Computed values

| formula | system | functional | remark | log10 of the high-pressure-limit rate constant (cm³ molecule⁻¹ s⁻¹) at 100 °C | log10 of the high-pressure-limit rate constant (cm³ molecule⁻¹ s⁻¹) at 200 °C | log10 of the high-pressure-limit rate constant (cm³ molecule⁻¹ s⁻¹) at 300 °C | log10 of the high-pressure-limit rate constant (cm³ molecule⁻¹ s⁻¹) at 400 °C |
|---|---|---|---|---|---|---|---|
| gas-phase reaction RuCp2 + Si(OH)(NH2)3 → Ru(OSi(NH2)3)Cp + CpH | second reactant: a molecular model of a silanol on nitride; surface modeled: silicon nitride | transition-state theory with Eckart tunneling on ωB97M-V//ωB97X-D3(BJ) | not checked against measurements; another of the model's groups binds in the highest saddle, which may lie too low; part of the path wasn't followed, so the barrier may be higher | -39.7 | -34.5 | -31.2 | -28.8 |
| gas-phase reaction NH3 + cyclo[OSiH2OSiH2OSiH2OSiH2] → NH2SiH2OSiH2OSiH2OSiH2OH | second reactant: a molecular model of a siloxane ring of four Si; surface modeled: silica | transition-state theory with Eckart tunneling on r2SCAN-D4//ωB97X-D3(BJ) | not checked against measurements | -30.2 | -26.7 | -24.3 | -22.6 |